DFT results

LDA gives Al2Zr2Se3S3 (Pm) a density of states within about 0.2 eV of the Fermi energy of 0.381 states/eV per atom.
r2SCAN+SOC predicts that FeAlSn (I4mm) has a density of states within about 0.2 eV of the Fermi energy of 0.165 states/eV per atom, a largest atomic spin magnetic moment of 1.397 μB and a magnitude of the largest atomic orbital magnetic moment of 0.031 μB.
LDA gives Co7Ti3 (C2/m) (under 10 GPa) a density of states within about 0.2 eV of the Fermi energy of 1.073 states/eV per atom.
LDA (VWN) predicts that CoNbTa2Zr2 (C2/m) (remark: doubtful: the average over energy may be far from the value at the Fermi level itself, and can even change the other way) has a density of states within about 0.2 eV of the Fermi energy of 0.814 states/eV per atom.
optPBE-vdW gives CdPd3Mg4 (R-3m) a density of states within about 0.2 eV of the Fermi energy of 0.359 states/eV per atom.
WC predicts that CuLi7 (Fm-3m) has a density of states within about 0.2 eV of the Fermi energy of 0.436 states/eV per atom.
LDA predicts that VNaCs2I6 (P-3m1) (shear strain of +1.5% between the [1-100] and [0001] directions) (remark: doubtful: the average over energy may be far from the value at the Fermi level itself, and can even change the other way) has a density of states within about 0.2 eV of the Fermi energy of 0.734 states/eV per atom.
rev-vdW-DF2 gives PdPtMoSi3 (P4mm) (under 20 GPa) a density of states within about 0.2 eV of the Fermi energy of 0.609 states/eV per atom.
SCAN+rVV10 predicts that NbTi3C2N2 (R3m) has a density of states within about 0.2 eV of the Fermi energy of 0.355 states/eV per atom.
PBEsol gives Ni6TiSb (P4/mmm) a density of states within about 0.2 eV of the Fermi energy of 0.518 states/eV per atom.
LDA gives GaAl2Mg (I-4m2) a density of states within about 0.2 eV of the Fermi energy of 0.360 states/eV per atom and a Fermi-surface average of v_F of 12.54 10⁵ m/s.
r²SCAN predicts that AuSbSe (C2/m) (at 6 GPa) has a density of states within about 0.2 eV of the Fermi energy of 0.274 states/eV per atom.
r²SCAN predicts that GaAlCu2Y (I4mm) (under 15 GPa) has a density of states within about 0.2 eV of the Fermi energy of 0.449 states/eV per atom.
r²SCAN gives CuO2F (C222_1) a density of states within about 0.2 eV of the Fermi energy of 0.145 states/eV per atom.
revTPSS gives VHfSb (I4/mmm) (-0.5% biaxial strain parallel to (110)) a density of states within about 0.2 eV of the Fermi energy of 0.540 states/eV per atom.
LAK gives CoV (Pm-3m) (-0.5% uniaxial strain along [110]) a density of states within about 0.2 eV of the Fermi energy of 0.349 states/eV per atom, a Fermi-surface average of v_F of 2.659 10⁵ m/s, a spin polarisation in the vicinity of the Fermi level of 75.52 %, a largest atomic spin magnetic moment of 1.771 μB, a strain-induced change in total energy of 0.291 meV per atom and a σ (uniaxial, tension positive) of -1.355 GPa.